| compound | space group | system | method | remark | result |
|---|---|---|---|---|---|
| Ag2Mg6Rh(0001) surface | P-3m1, #164 | 8.7 Å slab | BEEF-vdW | - | theoretical band gap 0.00 eV |
| Au4Fe2Pd3 | C2/m, #12 | - | GGA-PBEsol | - | cell volume per atom 15.1 Å^3/atom |
| Al4CoTi(010) surface | Amm2, #38 | 7.8 Å slab | r²SCAN | - | electron work function 4.33 eV |
| AlAsCa2Ge(010) surface | P21/m, #11 | 4.2 Å slab | HSEsol | - | theoretical band gap 0.85 eV |
| LiFeW2O8 | C2/c | neutral O vacancy (site 3 of 4), 48-atom cell, from the pure elements | GGA-PBEsol | not the ground state | formation energy E_f 3.26 eV |
| La2Se3 | R-3c, #167 | P atom occupying a Se lattice site, with 8.33% phosphorus | GGA-PBEsol | - | total spin magnetic moment of the cell 1.001 Bohr magnetons; highest spin magnetic moment among all atomic sites 0.277 Bohr magnetons |
| 2H-NbS2 | - | Y atom occupying a Nb lattice site, sublattice concentration 1/8 | TPSS | doubtful: the cells may differ in a second way, such as a distortion that only some of them made, so their differences needn't come from the stated change | DOS near EF (about ±0.4 eV) 0.586 states/eV per atom |
| Ag3Cu7(110) surface | Pmmm, #47 | 8.1 Å slab | HSE | doubtful | DOS near EF (about ±0.2 eV) 0.242 states/eV per atom |